First-principles data

At the r2SCAN on HSE06 geometries level, a Ti_Hf center in ferroelectric orthorhombic hafnium oxide (charge +2, spin 1, about C1 symmetry, nucleus: O with 2 Hf at 2.17 to 2.28 Å, 1 Ti at 2.25 Å and 1 O at 2.49 Å, with the most spin) (remark: a lower, rearranged state exists; the electron may be partly the host's own) shows a ¹⁷O nuclear quadrupole coupling e²Qq/h of -12.2 MHz and a net spin within the atom's Voronoi cell of 0.763 electrons.
At the HSE06 ΔSCF on r2SCAN+rVV10 geometries level, a Cl atom (bonded to As of the surface) of reacted ClF3 (split into Cl (on As), F (on As) and 2 × F (on Ga)) on pristine GaAs(110) (coverage 0.74 per nm²) (remark: not checked against measurements; other products may be lower) shows a Cl 2p3/2 CLS relative to Cl coordinated to 3 F in an isolated ClF3 molecule of -9.61 eV.
At the PBE0-D3(BJ)//ωB97X-D3(BJ) level, the reactant complex of the gas-phase abstraction TaH3Cp2 + Cl → TaH2Cp2 + HCl (doublet) (remark: not checked against measurements; strong spin-orbit coupling is left out) shows an enthalpy minus the summed enthalpies of the isolated reactants, all at 298 K of -40.0 kJ/mol.
According to DD-PBE0 on HSE06 geometries, Mo on Si's site in 3C-SiC (F-43m) (3C polytype, charge +1, spin 1/2, about D2d symmetry, nucleus: Si with 4 C at 1.88 to 1.89 Å, 6.18 Å from the atom with the most spin, mean of 8 alike) has a net spin within the atom's Voronoi cell of 0.001 electrons.
According to HSE06, the (Si_La + Sr_La) complex in A-type lanthanum oxide (charge +1, spin 1/2, about C1 symmetry, nucleus: La with 7 O at 2.33 to 2.69 Å, 2.61 Å from the atom with the most spin) (remark: a lower, rearranged state exists) has a net spin within the atom's Voronoi cell of 0.014 electrons, a local s-channel spin population (PAW-sphere projection) of 0.001 electrons, a p-orbital spin population in the atom's PAW sphere of 0.012 electrons, a d-projected spin magnetization within the atom's PAW sphere of -0.002 electrons and an atomic f spin population ρf (PAW sphere) of 0.003 electrons.
At the ωB97M(2) with measured sublimation enthalpies level, the reaction MoO2I2(g) + 2 N2H4(g) → Mo(s) + 2 H2(g) + I2(g) + 2 N2(g) + 2 H2O(g) (remark: the same calculation in ωB97M-V missed its lab check) shows an enthalpy change of the reaction at 298 K of -1.69 eV.
At the r2SCAN+rVV10 level, the etch step *TiCl3 + HCl(g) → *TiCl3-Cl + H (on 1 Cl) (HCl splitting its H-Cl bond; once the site has reacted with 3 HCl) on clean anatase TiO2 (001) slab (1.28 nm² cell) (remark: the saddle covers only a later part of the step; the surface is metastable, as it has a lower form) shows a ZPVE correction to the activation barrier from the adsorbed state of -0.03 eV and a zero-point energy correction to the transition-state energy, relative to the separated reactants of 0.05 eV.
According to r2SCAN on r2SCAN+rVV10 geometries, the reaction Ge-O + CH3OH → Ge-OCH3 + H-O of one molecule with one Ge-O bond in non-crystalline GeO2 (at one 1.77 Å bond picked for a low product, with the attacked Ge bonded to 4 O, and the leaving O to 2 Ge at an angle of 111° to the bond) (remark: barely checked against measurements; a learned potential made the glass; other bonds change too; probably about 0.2 eV too low, to judge by coupled cluster on molecules; the attacked bond doesn't fully break) has an ETS (vs. free gas + empty glass) of 0.23 eV and an Ea (from the molecule's lowest state next to the bond) of 0.94 eV.
At the RPBE//rev-vdW-DF2 level, the reaction CH2CH* → CH2C* + H* on Al-terminated NiAl(100) shows a reaction barrier measured from the adsorbed reactant of 1.52 eV.
According to PBEsol on HSE06 geometries, the (As_Si + Sn_Si) complex in alpha-quartz silica (P3_221) (charge 0, spin 1/2, about C1 symmetry, nucleus: Si with 4 O at 1.60 to 1.63 Å, 3.18 Å from the atom with the most spin) (remark: this charge is never the stable one; the isotropic part lacks core polarization) has a ²⁹Si isotropic hyperfine coupling constant of -8.39 MHz and an anisotropic HF interaction constant b for ²⁹Si (defined by A∥ = a + 2b) of -2.16 MHz.
According to rev-vdW-DF2//r2SCAN+rVV10, ZrCl4 adsorbed on GaN(10-10), with one F on each top Ga and one H on each top N (coverage 1.01 per nm², intact) (remark: not checked against measurements; at best metastable, as a reacted form is lower in r2SCAN+rVV10) has an adsorption energy, defined as E(adsorbate/surface) − E(surface) − E(free adsorbate) of -1.32 eV.
At the ωB97M-V/SMD//B3LYP-D4 level, the aqueous cleavage of the Si-Si bond of SiH2-Si on an edge of a ten-atom cage cut from silicon and capped with H, as on a (100) face (a cluster model of silicon) by acid hydrolysis with H3O⁺ (3 further explicit waters, etchant at 1 mol/L, direct path with no adduct) (remark: this method missed its lab check; the change with temperature is unreliable; probably too high, as the hydronium must stay beside the bond) shows an effective activation Gibbs energy at 80 °C (maximum rise above the lowest preceding minimum, reactants included) of 181.0 kJ/mol, a log10 k (Eyring, per bond, k in s⁻¹, 80 °C, 1 M etchant) of -13.9, an effective activation Gibbs energy at 160 °C (maximum rise above the lowest preceding minimum, reactants included) of 196.6 kJ/mol and a log10 k (Eyring, per bond, k in s⁻¹, 160 °C, 1 M etchant) of -10.8.